DFT results

PBEsol predicts that trigonal CaMn2As2 in #164 (+3% (0001) biaxial strain) (remark: not the ground state) has a computed band gap Eg of 0.00 eV.
PBEsol gives trigonal Sn5MgS4Te2 in #156 (same cell size and shape as Cd5MgS4Te2) an electronic DOS in a window of about ±0.4 eV centered on the Fermi energy of 0.350 states/eV per atom.
LDA gives hexagonal Gd2O3 a largest local spin magnetic moment μ_spin of 6.870 Bohr magnetons.
PBEsol predicts that Ga3AlBSb5 in Imm2 has a formation enthalpy of 0.08 eV per atom.